compound & case & functional & remark & core-level Si 2p3/2 binding energy (from the vacuum level of the adsorbate-free surface, calibrated to one measured line) [eV] & core-level Si 2p3/2 binding-energy shift (relative to the substrate's own line) [eV] \\
\hline
bare Si(100), with buckled dimers (p(2×2)) & surface Si atom (bonded to 3 Si, and to Cl of the adsorbate; 0.3 Å below the adsorbate-free surface's top heavy atom; one of 4 alike) beside reacted SnCl4 (split into Cl2Sn (on Si) and 2 × Cl (on Si)), coverage 0.85 per nm² & PBEsol ΔSCF on r2SCAN+rVV10 geometries & its lab check passed, but had no case like this; other products may be lower & 105.13 & 0.79 \\